First-principles data

formula	space group	system	theory	remark	result
ordered Sc₂In₀.₅Al₀.₂₅Ga₀.₂₅	Imm2	-	SG4	doubtful: it includes the strain energy of another functional's geometry	mixing enthalpy with respect to P6̄m2 Sc₄InAl and P6̄m2 Sc₄InGa -1.605 meV/atom
(112̄0) SrVZnF₆ surface	P312	d_slab = 5.4 Å	HISS	-	electron affinity (EA) 1.98 eV
MnFe2B	I-4	(100) surface, 8.3 Å film	DFT (r2SCAN)	-	work function 4.19 eV
Pd₅Cu₅B₂	F4̄3m	-	hybrid DFT (HSE06)	doubtful: it includes the strain energy of another functional's geometry	formation enthalpy -0.24 eV per atom
double perovskite MgLa₂GeO₆	-	point defect Ca_La, 1 of 8 replaced	DFT (PBEsol)	-	substitution energy E_sub 3.59 eV
MnFe5Ni4	P4/mmm	Co substituting for Ni (next to 4 Fe, 4 Mn and 4 Ni), 12.5% Co	DFT (PBEsol)	-	a 2.436 Å; unit cell dimension c 18.04 Å; ⟨d⟩ from the doped site to its 12 NNs 2.444 Å; change in cell volume per atom -0.444 %
Rh2Al5	P63/mmc	W substituting for Rh (12-fold site), 1 in 8	BLYP	-	DOS near EF (about ±0.4 eV) 0.307 states/eV per atom
Sr₃Zn₂Sn₄	C2/m	-	HISS	-	theoretical band gap Eg 0.00 eV
CaCuAuSiSe4	C2	-	PET-OMat-S+D3(BJ) (machine-learned potential)	-	formation enthalpy -0.63 eV per atom
TaZn3	P63/mmc	(0001) surface, 11.1 Å film	DFT (LDA)	-	work function 4.55 eV
MgCo₆P₄	P6̄m2	-	DFT (r2SCAN)	-	DOS near EF (about ±0.4 eV) 0.542 states/eV per atom
(110) TaW₂Mo₄ surface	I4mm	d_slab = 11.1 Å	DFT (r2SCAN)	-	average nearest-neighbor distance 2.665 Å; slab thickness between the outermost nuclei 8.998 Å; shortest interatomic distance 2.606 Å
MoRu₆	-	(001) surface slab, ~12 Å slab cut parallel to {210} of the cubic parent structure, with Co occupying the outermost Ru sites	DFT (r2SCAN)	-	DOS near EF (about ±0.2 eV) 1.009 states/eV per atom; DOS spin polarization near EF -6.70 %; largest single-site spin moment (m_max) 1.911 μB
MoReSe₄	Cm	2D form, 2-layer-thick film	r2SCAN+D3(BJ)	-	cleavage energy Ecl 0.48 J/m²
Zn₂TiO₄	Imma	neutral point defect V_Zn (6-fold site), 28-atom supercell	DFT (r2SCAN)	-	average outward displacement of the defect's nearest neighbors 0.104 Å; maximum host-atom displacement 0.171 Å
(112̄0) CoPt₃ surface	R3̄m	d_slab = 8.2 Å	hybrid DFT (HSE06)	doubtful: it includes the strain energy of another functional's geometry	specific surface energy 2.12 J/m²